Calculations on a zinc dopant on a nickel site (5-fold site) in UNi₂As₂ (#67) (substituted fraction x = 1/12) with DFT (LDA) yield a density of states N(E) averaged over approximately EF ± 0.4 eV of 1.586 states/eV per atom, a near-EF spin polarization of 69.14 %, a cell spin magnetic moment of 12.87 Bohr magnetons and a maximum local spin moment of 2.012 Bohr magnetons.
Calculations on a molybdenum dopant on a tantalum site in Mg₄AlTaO₈ (#216) (substituted fraction x = 1/4) with DFT-r2SCAN (remark: doubtful) yield a maximum local spin moment of 0.568 Bohr magnetons.
With DFT-PBEsol, we obtain for a molybdenum dopant on a gallium site in chalcopyrite copper gallium diselenide (substituted fraction x = 1/8) a substitution energy of 2.53 eV.
Calculations on a zinc dopant on a gallium site in LaPdGa (#157) (substituted fraction x = 1/9) with DFT-r2SCAN yield a cell parameter a of 7.304 Å, a unit cell dimension c of 4.227 Å, an average of the 6 shortest interatomic distances from the doping site of 2.835 Å and a ΔV/V (per-atom volumes) of 0.015 %.
With optB88-vdW, we obtain for a vanadium dopant on a platinum site in PtTe (#166) (substituted fraction x = 1/14) a density of states N(E) averaged over approximately EF ± 0.4 eV of 0.496 states/eV per atom.
With SevenNet-l3i5+D3(BJ) (machine-learned potential), we obtain for Cu₄LaSb₃O₄S₂Se₂ (#107) a mean atomic volume of 15.9 Å^3/atom.
With DFT-HSE06, we obtain for a Fe₂Hf₃Si₄(010) slab (#12) (5.8 Å thick layer) a density of states N(E) averaged over approximately EF ± 0.2 eV of 0.276 states/eV per atom, a near-EF spin polarization of -4.21 % and a maximum local spin moment of 2.983 Bohr magnetons.
With DFT-HSE06, we obtain for Li₂CdSiTe₃Se (#8) a crystal density of 4.461 g/cc, a mean distance to the closest neighbouring atom of 2.489 Å, a cell parameter a of 8.539 Å, a b-axis length of 8.712 Å, a unit cell dimension c of 7.433 Å and a β angle of the conventional unit cell of 124.0 deg.